Simulation summary

compound, symmetry, system, method, remark, result
SnGeTe2, R3m, "Ga at the Ge position, at the chemical potential limit most favorable to the defect", r2SCAN+rVV10 with HSE06 band edges, -, "formation energy (charge +1, Fermi level at VBM) 0.43 eV; formation energy (charge 0, Fermi level at VBM) 0.44 eV; formation energy (charge -1, Fermi level at VBM) 0.54 eV"
AlCd2AgS4, I-42m, "Li at the Cd position, at the chemical potential limit most favorable to the defect", r2SCAN with HSE06 band edges, further charges may be stable, "formation energy (charge +1, Fermi level at VBM) 1.35 eV; formation energy (charge 0, Fermi level at VBM) 0.89 eV; formation energy (charge -1, Fermi level at VBM) 1.50 eV"
HoAsO4, I41/amd, "interstitial H, in the growth that favours it most", r2SCAN with HSE06 band edges, -, "formation energy (charge +1, Fermi level at VBM) -2.18 eV; formation energy (charge 0, Fermi level at VBM) 2.13 eV; formation energy (charge -1, Fermi level at VBM) 6.04 eV"
In2Ba4Te2Se5, P4/mbm, "F at the Te position, at the chemical potential limit most favorable to the defect", r2SCAN+rVV10 with HSE06 band edges, -, "formation energy (charge +1, Fermi level at VBM) 0.63 eV; formation energy (charge -1, Fermi level at VBM) 3.14 eV; formation energy (charge -2, Fermi level at VBM) 5.35 eV; formation energy (charge -3, Fermi level at VBM) 7.64 eV"
Zn3CdTe4, P-43m, "Li at the Zn position, at the chemical potential limit most favorable to the defect", r2SCAN+rVV10 with HSE06 band edges, -, "formation energy (charge 0, Fermi level at VBM) 0.85 eV; formation energy (charge -1, Fermi level at VBM) 0.93 eV"
AlGaAg2S4, I-4, "Al antisite on the Ga site, at the chemical potential limit most favorable to the defect", r2SCAN with HSE06 band edges, -, "formation energy (charge 0, Fermi level at VBM) -0.03 eV"
orthorhombic ZnGeN2, Pna21, "N vacancy, site 4a at 0.1 0.14 0.39, in equilibrium with the phases into which the crystal would decompose", r2SCAN with HSE06 band edges, further charges may be stable, "formation energy (charge +3, Fermi level at VBM) -0.55 eV; formation energy (charge +1, Fermi level at VBM) -0.15 eV; formation energy (charge 0, Fermi level at VBM) 2.48 eV; formation energy (charge -1, Fermi level at VBM) 5.55 eV; formation energy (charge -2, Fermi level at VBM) 9.73 eV"
Al4B6O15, R3, "N at the O position, 9b lattice site, (x, y, z) = (0.15, 0.12, 0.86), growth limit where this defect forms most easily", r2SCAN with HSE06 band edges, further charges may be stable, "formation energy (charge 0, Fermi level at VBM) 3.31 eV; formation energy (charge -1, Fermi level at VBM) 6.72 eV"
BaSi2-type BaGe2, -, "As at the Ge position, growth environment most conducive to this defect, lattice site 4c (0.2, 0.25, 0.46)", r2SCAN with HSE06 band edges, further charges may be stable, "formation energy (charge +1, Fermi level at VBM) -0.07 eV; formation energy (charge 0, Fermi level at VBM) 0.82 eV; formation energy (charge -1, Fermi level at VBM) 1.69 eV"
C17H17NO4Zn, C2, "N vacancy, in equilibrium with the host's decomposition products", r2SCAN+rVV10 with HSE06 band edges, -, "formation energy (charge +1, Fermi level at VBM) 0.25 eV; formation energy (charge 0, Fermi level at VBM) 0.97 eV; formation energy (charge -1, Fermi level at VBM) 4.60 eV"
BiCuS2, Pnma, "Cu vacancy, in the growth that favours it most", r2SCAN+rVV10 with HSE06 band edges, -, "formation energy (charge 0, Fermi level at VBM) 1.21 eV; formation energy (charge -1, Fermi level at VBM) 1.26 eV"
AuInS, P21/c, "S vacancy, in the growth that favours it most", r2SCAN with HSE06 band edges, further charges may be stable, "formation energy (charge +2, Fermi level at VBM) 0.20 eV; formation energy (charge +1, Fermi level at VBM) 1.12 eV; formation energy (charge 0, Fermi level at VBM) 1.58 eV"